{"compound": "silanol-terminated SiO2 (α-cristobalite, (101) face) with 4.9 single ≡Si–OH sites per nm²", "system": "N atom (in C4H11NSi; bonded to 2 C and Si; accepting an H bond from O) of the adsorbed product of the step O-SiH2(NEt2)* + H → O-SiH(NEt2)* + H2 (earlier: SiH2(NEt2)2 binds at O-H and loses NEt2 as HNEt2), surface coverage 0.61 nm⁻²", "method": "PBEsol ΔSCF on r2SCAN+rVV10 geometries", "remark": "not checked against measurements; the product may have lower forms", "core-level N 1s binding-energy shift (relative to N bonded to 2 C and Si in gaseous SiH2(NEt2)2) [eV]": 0.82}